DFT results

Task: estimate the ωB97M-V//ωB97X-D3(BJ) result for gaseous GeF2(OH) (name: difluoro(hydroxo)germanium).
Answer: Ge 4s contribution to the hole orbital after ionisation without geometry relaxation 34 %, Ge 4p contribution to the hole orbital after ionisation without geometry relaxation 22 %, F 2p contribution to the hole orbital after ionisation without geometry relaxation 20 %, O 2p contribution to the hole orbital after ionisation without geometry relaxation 18 %, weight of the vertical-ionisation hole orbital outside the span of the occupied free-atom shells 5 % and r_rms of the orbital vacated on vertical ionisation 1.6 Å

Q: What does ωB97M-V//ωB97X-D3(BJ) give for gaseous GeF(OH) (name: fluoro(hydroxo)germanium)?
A: The Ge 4s contribution to the hole orbital after ionisation without geometry relaxation is 36 %, the O 2p contribution to the hole orbital after ionisation without geometry relaxation is 23 %, the Ge 4p contribution to the hole orbital after ionisation without geometry relaxation is 21 %, the F 2p contribution to the hole orbital after ionisation without geometry relaxation is 14 % and the r_rms of the orbital vacated on vertical ionisation is 1.6 Å.